DFT results

PBEsol on HSE06 geometries gives zinc at a substitutional site complexed with zinc at a substitutional site in diamond cubic Si (charge 0, spin 1, about D3d symmetry) (remark: the ground state is unsure; probably depends on the cell's size) a net spin on all the Si atoms of 1.81 electrons and a net spin on all the Zn atoms of 0.19 electrons.